First-principles data

Compound; Symmetry; Case; Functional; Remark; Result
Pt5Mg2P2; P4/mmm; -; r²SCAN; -; "a-axis length 4.062 Å; length of lattice vector c 8.404 Å; calculated density 13.01 g cm⁻³; average nearest-neighbour interatomic distance 2.471 Å; average distance d_avg from P to the 5 nearest atoms 2.286 Å"
Y5RuIr4; P4/mmm; (110) surface, 9.6 Å film; HSE12s; doubtful; density of states within about 0.2 eV of the Fermi energy 0.461 states/eV per atom
VCsSe2; C2/c; (0 0 1) surface plane, 10.6 Å thick film; PBEsol; -; electron affinity χ 3.7 eV
LaNi2Ga; P63/mmc; (10-10) surface, 10.8 Å film; r²SCAN; -; surface energy per unit area 1.7 J/m^2